r²SCAN gives 2 atomic planes of hcp Ti(0001) sandwiched between two fcc Rh(111) electrodes (listed from the bottom up, matched at 16:13:16 surface cells, strained by up to 1%, each crystal's close-packed rows turned from the last one's by 14° then 14°, the two leads twinned) (remark: an idealized interface; a lower structure may exist) an interlayer spacing (between the Ti and the upper Rh) of 2.10 Å and a shortest Ti-Rh distance (between the Ti and the upper Rh) of 2.30 Å.
r2SCAN + T-matrix and Boltzmann transport predicts that a tantalum-on-tin substitution (TaSn) in cassiterite (SnO₂) (charge +1, no free-carrier scattering, 1e20 defects/cm³, 300 K, relaxation-time approximation) (remark: this method missed its lab check on dopants that give free carriers; the defect's scattering is probably a little low) has a phonon frequency (below which 50% of the heat is carried) of 2.8 THz and a phonon mean free path (below which 50% of the heat is carried) of 68 nm.
r2SCAN-D4/SMD//B3LYP-D4 gives the aqueous cleavage of the Si-O bond of SiF3-OSi(OH)3 (a cluster model of SiO2) by HF2⁻ (3 further explicit waters, etchant at 1 mol/L, associative path) (remark: this method missed its lab check; the change with temperature is unreliable) a log10 of the Eyring rate per bond in s⁻¹ (80 °C, 1 mol/L of etchant) of 8.6.
r²SCAN gives a silicon-on-gallium substitution (SiGa) in wurtzite GaN (P6₃mc) (charge +1, C3v symmetry) a mean distance from Si to 4 N neighbours (for the defect's Si) of 1.782 Å and a net spin moment of 0 μB.
LAK on r2SCAN geometries predicts that an O atom (bonded to 2 In, 1 Ga and 1 Zn at 1.88 to 2.22 Å) in a-InGaZnO₄ (cooling rate 270 K/ps) (defect-free, quenched sample 8) (remark: such values missed their lab check; a learned potential made the glass) has a quadrupole coupling C_Q of ¹⁷O of -3.64 MHz.
r2SCAN+rVV10//rev-vdW-DF2 predicts that SiFI₃ on the Ru/Si-terminated CsCl-type RuSi(110) surface (remark: the same calculation in rev-vdW-DF2 missed its lab check on binding energies; some starts fell apart, so it may be short-lived) has a harmonic free energy of adsorption at 10 Pa (200 °C) of 0.14 eV, a harmonic free energy of adsorption at 10 Pa (300 °C) of 0.41 eV and a harmonic free energy of adsorption at 10 Pa (400 °C) of 0.68 eV.
HISS + transition-state theory with r2SCAN prefactors gives O vacancy in amorphous In–Ga–O with a cation ratio In:Ga of 2:1 (180-atom sample no. 2) (remark: a learned potential made the glass; not checked against measurements) a log10 of the defect's diffusivity in cm²/s (charge +2, at 100 °C) of -19.3, a log10 of the defect's diffusivity in cm²/s (charge +2, at 200 °C) of -15.5, a log10 of the defect's diffusivity in cm²/s (charge +2, at 300 °C) of -13.0 and a log10 of the defect's diffusivity in cm²/s (charge +2, at 400 °C) of -11.3.
PBEsol ΔSCF on r2SCAN geometries gives N on O's site next to interstitial H in cubic Y2O3 (Ia-3) (charge 0, atom: N with 1 H at 1.03 Å, 4 Y at 2.31 to 2.39 Å and 1 O at 2.96 Å, part of the defect) (remark: such values missed their lab check) a core-level N 1s binding-energy shift (relative to N on O's site at charge -1) of 1.92 eV.
PBEsol on r2SCAN geometries predicts that the intrinsic stacking fault on (111) in C (Fd3̄m) (with 10×10²⁰ free holes per cm³) (remark: not checked against measurements) has a fault energy of 242 mJ/m².
rev-vdW-DF2 with spin-orbit coupling predicts that a 7-layer stack of WS2 in AbA BcB CaC AbA BcB CaC AbA stacking (sites lettered from the bottom, anions in capitals) (remark: not checked against measurements) has a share of the conduction band minimum on layer 4 from the bottom of 7 %, a share of the conduction band minimum on layer 5 from the bottom of 2 %, a share of the conduction band minimum on layer 6 from the bottom of 0.00 % and a share of the conduction band minimum on layer 7 from the bottom of 0.00 %.
harmonic transition-state theory on r2SCAN+rVV10//rev-vdW-DF2 gives the reaction N2H4* + F* → NH2NH* + HF* on Mo(111) (remark: the same calculation in rev-vdW-DF2 missed its lab check on barriers) a log10 of the backward rate constant in s⁻¹ (300 °C, per site at unit coverages) of 10.4.
r2SCAN+rVV10 predicts that the reaction Ru(EtCp)(dmpd) → Ru(EtCp)* + dmpd* (Ru(EtCp)(dmpd) = (2,4-dimethylpentadienyl)(ethylcyclopentadienyl)ruthenium) at a full inhibitor layer of 3-hexyne (bound by hexyne → C6H9* + ½ H2; 2.8 per nm²) on bare TiN(100) slab (1.78 nm² cell) (remark: not checked against measurements; from a constrained structure, not a true saddle) has a transition-state energy (relative to the separated reactants) of 4.41 eV, an activation barrier (from the adsorbed state) of 5.27 eV and a shift of the transition-state energy by the inhibitor (inhibited less uninhibited surface, each at its best site) of 4.33 eV.